DFT results

* amorphous HfO2 surface with an OH density of 6.7 nm⁻², reaction O-H* + HfCl4 → O-HfCl3* + HCl at a full inhibitor layer of octylphosphonic acid (bound by OctPO3H2 + OH* → PC8H17O3* + H* + H2O; 5.0 per nm²), cell footprint 1.19 nm², gas pressure set to 10 Pa: transition-state theory on optB88-vdW//r2SCAN+rVV10 (remark: not checked against measurements; a surface atom is drawn up, over an unknown barrier; from a constrained structure, not a true saddle; one patch of a glass that a learned potential made; the final products' energy is unknown; the reference layer relaxed to a lower form; with estimated vibrations) log10(net TOF / s⁻¹) at 150 °C, without competing reactions -61.6, log10(net TOF / s⁻¹) at 250 °C, without competing reactions -50.1, log10(net TOF / s⁻¹) at 350 °C, without competing reactions -42.2
* clean TiN(100), reaction [C6H6N]* + Mo(cht)(CO)3 → [C6H6N]Mo(cht)(CO)2* + CO (Mo(cht)(CO)3 = tricarbonyl(cycloheptatriene)molybdenum) at a full inhibitor layer of aniline (bound by aniline → C6H6N* + ½ H2; 4.5 per nm²), cell footprint 1.78 nm², gas pressure set to 10 Pa: transition-state theory on rev-vdW-DF2//r2SCAN+rVV10 (remark: not checked against measurements; from a constrained structure, not a true saddle; the final products' energy is unknown; with estimated vibrations) log10(net TOF / s⁻¹) at 150 °C, without competing reactions -62.7, log10(net TOF / s⁻¹) at 250 °C, without competing reactions -51.3, log10(net TOF / s⁻¹) at 350 °C, without competing reactions -43.6
* bare W(110) surface, reaction [C4H9S]* + HfCl4 → Cl* + [C4H9S]HfCl3* at a full inhibitor layer of butanethiol (bound by BuSH → C4H9S* + ½ H2; 6.1 per nm²), less one molecule per cell,, cell footprint 1.48 nm², gas pressure set to 10 Pa: transition-state theory on r2SCAN+rVV10 (remark: not checked against measurements; from a constrained structure, not a true saddle; the product can fall back, so it assumes a further step that takes 1 s; the reference layer relaxed to a lower form; the top may be a constrained point on the way into the layer; with estimated vibrations) log10(net TOF / s⁻¹) at 150 °C, without competing reactions -4.4, log10(net TOF / s⁻¹) at 250 °C, without competing reactions -3.8, log10(net TOF / s⁻¹) at 350 °C, without competing reactions -4.5
* bare Mo(110) surface, reaction MoCl5 → MoCl4* + Cl* at a full inhibitor layer of (dimethylamino)dimethyl(3,3,3-trifluoropropyl)silane (bound by SiMe2(C2H4CF3)(NMe2) → SiC7H15NF3* + ½ H2; 2.0 per nm²), cell footprint 1.54 nm², gas pressure set to 10 Pa: transition-state theory on r2SCAN+rVV10 (remark: not checked against measurements; from a constrained structure, not a true saddle; other bonds change too; the adsorbed precursor is ionized, so this holds only at about one per cell; the top may be a constrained point on the way into the layer; with estimated vibrations) log10(net TOF / s⁻¹) at 250 °C, without competing reactions 2.9, log10(net TOF / s⁻¹) at 400 °C, without competing reactions 4.0, log10(net TOF / s⁻¹) at 550 °C, without competing reactions 4.0
* amorphous SiO2 surface with an OH density of 4.1 nm⁻², reaction [C6H5O3P]H* + Ru(EtCp)2 → [C6H5O3P]Ru(EtCp)* + EtCpH (Ru(EtCp)2 = bis(ethylcyclopentadienyl)ruthenium) at a full inhibitor layer of phenylphosphonic acid (bound by PhPO3H2 + OH* → PC6H6O3* + H2O; 3.4 per nm²), less one molecule per cell,, cell footprint 1.45 nm², gas pressure set to 10 Pa: transition-state theory on r2SCAN+rVV10 (remark: not checked against measurements; an unconfirmed saddle; one patch of a glass that a learned potential made; the separated products may be too high; the slab has a lower form; with estimated vibrations) log10(net TOF / s⁻¹) at 150 °C, without competing reactions -25.0, log10(net TOF / s⁻¹) at 250 °C, without competing reactions -20.8, log10(net TOF / s⁻¹) at 350 °C, without competing reactions -18.0
* bare Cu(111), reaction Ru(EtCp)2 → Ru(EtCp)* + EtCp* (Ru(EtCp)2 = bis(ethylcyclopentadienyl)ruthenium) at a full inhibitor layer of 1,2-ethanedithiol (bound by ethanedithiol → C2H5S2* + ½ H2; 6.1 per nm²), 1.48 nm² cell, gas at 10 Pa: transition-state theory on optB88-vdW//r2SCAN+rVV10 (remark: not checked against measurements; a surface atom is drawn up, over an unknown barrier; from a constrained structure, not a true saddle; the final products' energy is unknown; with estimated vibrations) log10(net TOF / s⁻¹) at 150 °C, without competing reactions -21.3, log10(net TOF / s⁻¹) at 250 °C, without competing reactions -17.4, log10(net TOF / s⁻¹) at 350 °C, without competing reactions -14.6
* amorphous TiO2 surface with an OH density of 4.1 nm⁻², reaction Ru(acac)2(CO)2 → Ru(acac)2(CO)* + CO (Ru(acac)2(CO)2 = bis(acetylacetonato)dicarbonylruthenium), cell footprint 1.46 nm², gas pressure set to 10 Pa: transition-state theory on HSE06-D3(BJ)//r2SCAN+rVV10 (remark: r2SCAN+rVV10 missed its lab check on sticking probabilities; a lower, reacted state exists; one patch of a glass that a learned potential made; with estimated vibrations) log10(net TOF / s⁻¹) at 150 °C, without competing reactions -3.6, log10(net TOF / s⁻¹) at 250 °C, without competing reactions -3.3, log10(net TOF / s⁻¹) at 350 °C, without competing reactions -3.3, log10(net TOF / s⁻¹) at 450 °C, without competing reactions -3.2
* bare Rh(111), reaction Hf(NMe2)4 → Hf(NMe2)3* + NMe2* (Hf(NMe2)4 = tetrakis(dimethylamido)hafnium) at a full inhibitor layer of butanethiol (bound by BuSH → C4H9S* + ½ H2; 7.0 per nm²), 0.99 nm² cell, gas at 10 Pa: transition-state theory on optB88-vdW//r2SCAN+rVV10 (remark: not checked against measurements; a structure isn't fully relaxed; a surface atom is drawn up, over an unknown barrier; from a constrained structure, not a true saddle; its electronic state is in doubt; r2SCAN+rVV10's magnetism here may be an artefact; the final products' energy is unknown; the top may be a constrained point on the way into the layer; with estimated vibrations) log10(net TOF / s⁻¹) at 150 °C, without competing reactions -57.3, log10(net TOF / s⁻¹) at 250 °C, without competing reactions -47.7, log10(net TOF / s⁻¹) at 350 °C, without competing reactions -41.1
* amorphous Ta2O5 with 4.7 OH per nm², carrying the product of O-H* + Mo(NMe2)4 → O-Mo(NMe2)3* + HNMe2 (with further changes of bonds), reaction Mo(NMe2)2(NMe2·H)* + H2 → MoH(NMe2)(NMe2·H)* + HNMe2, 1.27 nm² cell, gas at 10 Pa: transition-state theory on HSE06-D3(BJ)//r2SCAN+rVV10 (remark: not checked against measurements; one patch of a glass that a learned potential made; the precursor's own reaction is doubtful; the slab has a lower form) log10(net TOF / s⁻¹) at 150 °C, without competing reactions -9.2, log10(net TOF / s⁻¹) at 250 °C, without competing reactions -6.9, log10(net TOF / s⁻¹) at 350 °C, without competing reactions -5.4, log10(net TOF / s⁻¹) at 450 °C, without competing reactions -4.3
* bare Ru(0001) surface, reaction [C8H20NSi]* + Ru(EtCp)2 → EtCp* + [C8H20NSi]Ru(EtCp)* (Ru(EtCp)2 = bis(ethylcyclopentadienyl)ruthenium) at a full inhibitor layer of (tert-butyl)(dimethylamino)dimethylsilane (bound by SiMe2(tBu)(NMe2) → SiC8H20N* + ½ H2; 1.9 per nm²), cell footprint 1.57 nm², gas pressure set to 10 Pa: transition-state theory on r2SCAN+rVV10 (remark: not checked against measurements; from a constrained structure, not a true saddle; the final products' energy is unknown; with estimated vibrations) log10(net TOF / s⁻¹) at 150 °C, without competing reactions -59.9, log10(net TOF / s⁻¹) at 250 °C, without competing reactions -48.8, log10(net TOF / s⁻¹) at 350 °C, without competing reactions -41.2
* bare Pt(111) surface, reaction Ru(acac)3 → C15H20O6Ru* + H* (by C-H scission; Ru(acac)3 = tris(acetylacetonato)ruthenium), cell footprint 1.67 nm², gas pressure set to 10 Pa: transition-state theory on rev-vdW-DF2//r2SCAN+rVV10 (remark: this method missed its lab check on sticking probabilities; assumes that the H is carried off; its electronic state is in doubt; the adsorbed molecule has a nearly broken bond) log10(net TOF / s⁻¹) at 150 °C, without competing reactions -1.6, log10(net TOF / s⁻¹) at 250 °C, without competing reactions 1.0, log10(net TOF / s⁻¹) at 350 °C, without competing reactions 2.6, log10(net TOF / s⁻¹) at 450 °C, without competing reactions 1.9
* hydrogen-passivated Si0.5Ge0.5(100)-(2×1) surface with a single H on every dimer atom, reaction Ge-H* + MoF6 → Ge-MoF5* + HF, cell footprint 1.22 nm², gas pressure set to 10 Pa: transition-state theory on HSE06-D3(BJ)//r2SCAN+rVV10 (remark: r2SCAN+rVV10 missed its lab check on sticking probabilities; a higher saddle may lie on the way; an electron probably moves on adsorption; its electronic state is in doubt; one random arrangement of the alloy; the path was followed in a higher electronic state; with estimated vibrations) log10(net TOF / s⁻¹) at 150 °C, without competing reactions -10.3, log10(net TOF / s⁻¹) at 250 °C, without competing reactions -8.3, log10(net TOF / s⁻¹) at 350 °C, without competing reactions -6.9, log10(net TOF / s⁻¹) at 450 °C, without competing reactions -5.9
* amorphous Si3N4 film surface with NH2 and NH site densities of 4.3 and 4.3 nm⁻², respectively, reaction [C2H4S2]H* + Hf(NMe2)4 → [C2H4S2]Hf(NMe2)3* + HNMe2 (Hf(NMe2)4 = tetrakis(dimethylamido)hafnium) at a full inhibitor layer of 1,2-ethanedithiol (bound by ethanedithiol + NH2* → C2H5S2* + NH3; 3.4 per nm²), less one molecule per cell,, cell footprint 1.16 nm², gas pressure set to 10 Pa: transition-state theory on optB88-vdW//r2SCAN+rVV10 (remark: not checked against measurements; its edge-sharing tetrahedra may be unusually reactive; one patch of a glass that a learned potential made; the reference layer relaxed to a lower form; the slab has a lower form; with estimated vibrations) log10(net TOF / s⁻¹) at 150 °C, without competing reactions 4.1, log10(net TOF / s⁻¹) at 250 °C, without competing reactions 4.0, log10(net TOF / s⁻¹) at 350 °C, without competing reactions 3.4
* bare TaN(100) (cubic, distorted), reaction butanal → C4H7O* + H* (by C-H scission, on the surface's metal atoms), cell footprint 1.54 nm², gas pressure set to 10 Pa: transition-state theory on rev-vdW-DF2//r2SCAN+rVV10 (remark: this method missed its lab check on sticking probabilities; a bond of the adsorbed molecule is much longer than in the gas; a lower path may exist; a structure isn't fully relaxed; assumes that the H is carried off; its electronic state is in doubt; the ideal slab's distortion is peculiar to this cell; with estimated vibrations) log10(net TOF / s⁻¹) at 150 °C, without competing reactions 2.8, log10(net TOF / s⁻¹) at 250 °C, without competing reactions 4.3, log10(net TOF / s⁻¹) at 350 °C, without competing reactions 4.4, log10(net TOF / s⁻¹) at 450 °C, without competing reactions 4.4
* clean NiAl(110), reaction MoO2Cl2 → MoO2Cl2* (between the inhibitors) at a full inhibitor layer of butanethiol (bound by BuSH → C4H9S* + ½ H2; 6.5 per nm²), less one molecule per cell,, cell footprint 0.92 nm², gas pressure set to 10 Pa: transition-state theory on r2SCAN+rVV10 (remark: not checked against measurements; from a constrained structure, not a true saddle; the adsorbed precursor is ionized, so this holds only at about one per cell; the reference layer relaxed to a lower form; the top may be a constrained point on the way into the layer; with estimated vibrations) log10(net TOF / s⁻¹) at 250 °C, without competing reactions -1.6, log10(net TOF / s⁻¹) at 400 °C, without competing reactions -1.3, log10(net TOF / s⁻¹) at 550 °C, without competing reactions -1.1
* 2×1 reconstruction of Si(100) with one OH and one H coadsorbed on each dimer and OH at the same end of every dimer in a row, reaction Si-H* + MoCl5 → Si-Cl* + MoHCl4 at a full inhibitor layer of (dimethylamino)trimethylsilane (bound by SiMe3(NMe2) + H* → SiC3H9* + C2H7N; 3.4 per nm²), less one molecule per cell,, cell footprint 1.18 nm², gas pressure set to 10 Pa: transition-state theory on HSE06-D3(BJ)//r2SCAN+rVV10 (remark: not checked against measurements; an electron may have moved between the precursor and the surface; an unconfirmed saddle; its electronic state is in doubt; with estimated vibrations) log10(net TOF / s⁻¹) at 250 °C, without competing reactions -3.9, log10(net TOF / s⁻¹) at 400 °C, without competing reactions -3.1, log10(net TOF / s⁻¹) at 550 °C, without competing reactions -2.5
* hydroxylated rutile SnO2(110), with 4.7 terminal OH and 4.7 bridging OH per nm², reaction O-H* + MoF6 → O-MoF5* + HF, 1.29 nm² cell, gas at 10 Pa: transition-state theory on HSE06-D3(BJ)//r2SCAN+rVV10 (remark: r2SCAN+rVV10 missed its lab check on sticking probabilities; a lower path may exist; a proton moves first, over the path's highest saddle; includes a surface proton's move; other bonds change too; sensitive to the slab's thickness) log10(net TOF / s⁻¹) at 150 °C, without competing reactions 3.9, log10(net TOF / s⁻¹) at 250 °C, without competing reactions 3.1, log10(net TOF / s⁻¹) at 350 °C, without competing reactions 2.5, log10(net TOF / s⁻¹) at 450 °C, without competing reactions 2.1
* disordered RuO2 layer on Ru(0001), with 3.8 OH per nm² (a model of ruthenium's native oxide), reaction O-H* + Ru(EtCp)2 → O-Ru(EtCp)* + EtCpH (Ru(EtCp)2 = bis(ethylcyclopentadienyl)ruthenium) at a full inhibitor layer of pyridine (bound by pyridine → pyridine*; 1.9 per nm²), 1.57 nm² cell, gas at 10 Pa: transition-state theory on rev-vdW-DF2//r2SCAN+rVV10 (remark: not checked against measurements; an unconfirmed saddle; its electronic state is in doubt; one patch of a glass that a learned potential made; the reference layer relaxed to a lower form; the separated products may be too high; with estimated vibrations) log10(net TOF / s⁻¹) at 150 °C, without competing reactions -12.0, log10(net TOF / s⁻¹) at 250 °C, without competing reactions -10.1, log10(net TOF / s⁻¹) at 350 °C, without competing reactions -8.7
* hydroxylated wurtzite ZnO(0001) (5.6 bridging OH/nm²), reaction Hf(NMe2)4 → Hf(NMe2)3* + NMe2* (Hf(NMe2)4 = tetrakis(dimethylamido)hafnium) at a full inhibitor layer of (dimethylamino)trimethylsilane (bound by SiMe3(NMe2) + H* → SiC3H9* + C2H7N; 2.8 per nm²), less one molecule per cell,, cell footprint 1.44 nm², gas pressure set to 10 Pa: transition-state theory on rev-vdW-DF2//r2SCAN+rVV10 (remark: not checked against measurements; a lower path may exist; a surface atom is drawn up, over an unknown barrier; from a constrained structure, not a true saddle; other bonds change too; the polar slab has an unscreened field; the top may be a constrained point on the way into the layer; with estimated vibrations) log10(net TOF / s⁻¹) at 150 °C, without competing reactions -8.6, log10(net TOF / s⁻¹) at 250 °C, without competing reactions -8.4, log10(net TOF / s⁻¹) at 350 °C, without competing reactions -8.7
* amorphous MoO3 with 4.1 OH per nm² (a model of molybdenum's native oxide), reaction MoCp2H2 → MoH(C5H5)2* + H* (MoCp2H2 = bis(cyclopentadienyl)dihydridomolybdenum), 1.46 nm² cell, gas at 10 Pa: transition-state theory on HSE06-D3(BJ)//r2SCAN+rVV10 (remark: r2SCAN+rVV10 missed its lab check on sticking probabilities; one patch of a glass that a learned potential made; the path was followed in a higher electronic state; the product can fall back, so it assumes a further step that takes 1 s) log10(net TOF / s⁻¹) at 150 °C, without competing reactions -16.5, log10(net TOF / s⁻¹) at 250 °C, without competing reactions -13.3, log10(net TOF / s⁻¹) at 350 °C, without competing reactions -11.2, log10(net TOF / s⁻¹) at 450 °C, without competing reactions -9.7
* (0001) facet of hexagonal La2O3 bearing 10.0 hydroxyl (OH) groups per square nanometer, reaction O-H* + Ru(dmbd)(CO)3 → O-Ru(CO)3(dmbd·H)* (Ru(dmbd)(CO)3 = tricarbonyl(2,3-dimethylbutadiene)ruthenium), cell footprint 1.20 nm², gas pressure set to 10 Pa: transition-state theory on optB88-vdW//r2SCAN+rVV10 (remark: r2SCAN+rVV10 missed its lab check on sticking probabilities; a lower path may exist; other bonds change too; the product can fall back, so it assumes a further step that takes 1 s; the slab has a lower form; the surface has many forms, and lower ones may exist; with estimated vibrations) log10(net TOF / s⁻¹) at 150 °C, without competing reactions -19.9, log10(net TOF / s⁻¹) at 250 °C, without competing reactions -19.3, log10(net TOF / s⁻¹) at 350 °C, without competing reactions -18.9, log10(net TOF / s⁻¹) at 450 °C, without competing reactions -18.5
* hydroxylated m-ZrO2(-111) with 4.5 × 10¹⁴ bridging OH/cm², reaction O-H* + MoO2(acac)2 → O-MoO(OH)(acac)2* (MoO2(acac)2 = bis(acetylacetonato)dioxomolybdenum), cell footprint 1.33 nm², gas pressure set to 10 Pa: transition-state theory on optB88-vdW//r2SCAN+rVV10 (remark: r2SCAN+rVV10 missed its lab check on sticking probabilities; crowded by its periodic images; includes a rearrangement of the surface; other bonds change too; the product can fall back, so it assumes a further step that takes 1 s; with estimated vibrations) log10(net TOF / s⁻¹) at 150 °C, without competing reactions -2.5, log10(net TOF / s⁻¹) at 250 °C, without competing reactions -0.3, log10(net TOF / s⁻¹) at 350 °C, without competing reactions -1.8, log10(net TOF / s⁻¹) at 450 °C, without competing reactions -4.0